{"compound": "Al6P5As", "space_group": "P3m1", "system": "at 3 GPa", "method": "GGA-PBEsol", "mean electron effective mass [m_e]": 0.31}
{"compound": "Ba2ScNbO6", "space_group": "C2/m", "system": "on the lattice of Ba2NdNbO6", "method": "GGA-PBEsol", "remark": "doubtful", "mean electron effective mass [m_e]": 0.68}
{"compound": "calcite-type GaBO₃", "system": "biaxially strained by +1.5% in the (0001) plane", "method": "GGA-PBE", "mean electron effective mass [m_e]": 0.51}
{"compound": "MgZnO₂", "space_group": "Cm", "method": "mBJ", "mean electron effective mass [m_e]": 0.41}
{"compound": "Mg₃Al₂SnO₈", "space_group": "Cm", "method": "GGA-PBEsol", "mean electron effective mass [m_e]": 0.34}
{"compound": "Mg₂CdZnS₄", "space_group": "Pm", "system": "(010) plane strained biaxially by +2.25%, remaining dimensions unchanged", "method": "GGA-PBEsol", "mean electron effective mass [m_e]": 0.18}
{"compound": "Pb₂ZrTiO₆", "space_group": "P4mm", "method": "GGA-PBEsol", "remark": "doubtful", "mean electron effective mass [m_e]": 0.83}
{"compound": "WSSe", "space_group": "P6̄m2", "method": "LDA+SOC", "remark": "doubtful", "mean electron effective mass [m_e]": 0.51}
{"compound": "In₃GaSe₄", "space_group": "P3m1", "system": "biaxially strained by -2% in the (0001) plane", "method": "r2SCAN+D4", "mean electron effective mass [m_e]": 0.13}
{"compound": "Li₂Pt₄BiAsO₈", "space_group": "P4mm", "method": "GGA-PBE", "mean electron effective mass [m_e]": 0.42}
{"compound": "InGaAl₂Sb₄", "space_group": "P4̄m2", "system": "under uniaxial strain of -1% in the [110] direction", "method": "GGA-PBE", "remark": "doubtful: the gap is so narrow that the bands may be inverted", "mean electron effective mass [m_e]": 0.03}
{"compound": "SnSi3O8", "space_group": "P1", "system": "on the lattice of Si3GeO8", "method": "r²SCAN", "mean electron effective mass [m_e]": 0.83}
{"compound": "WO3", "space_group": "P4/nmm", "method": "WC", "remark": "doubtful", "mean electron effective mass [m_e]": 0.24, "measured": "WO3 (P21/c): electron mass 0.9 m_e (298 K, approximate value)"}
{"compound": "MoS₂", "system": "sheet", "method": "non-SCC DFTB+LJ (tight binding)", "mean electron effective mass [m_e]": 0.59}
{"compound": "Sn3SiO8", "space_group": "R-3", "method": "mBJ", "mean electron effective mass [m_e]": 0.25}
{"compound": "In4P3As", "space_group": "Cm", "method": "r2SCAN+D3(BJ)", "mean electron effective mass [m_e]": 0.06}